According to r2SCAN meta-GGA, Ti2RuSn (F-43m) has a shear modulus of 66 GPa and a Young's modulus of 175 GPa. According to r2SCAN+rVV10, Sc2Zr8O19 (P-4m2) has a shear modulus of 88 GPa and a Young's modulus of 233 GPa. According to DFT (PBEsol), Hf10Ta6C15 (Im-3m, No. 229) has a shear modulus of 195 GPa and a Young's modulus of 473 GPa. At the r2SCAN meta-GGA level, LaW2O7 (I4/mmm, No. 139) shows a shear modulus of 66 GPa and a Young's modulus of 150 GPa. According to r2SCAN meta-GGA, Ca3N2 (C2/m, No. 12) has a shear modulus of 35 GPa and a Young's modulus of 91 GPa. At the r2SCAN+U level, Mg9V2O12 (C2/m, No. 12) shows a shear modulus of 122 GPa and a Young's modulus of 293 GPa. According to r2SCAN meta-GGA, Mg2CuIn8 (P4/mmm, No. 123) has a shear modulus of 8 GPa and a Young's modulus of 23 GPa. At the r2SCAN meta-GGA level, Mg3Ta4O12F2 (C2/c, No. 15) shows a shear modulus of 75 GPa and a Young's modulus of 192 GPa.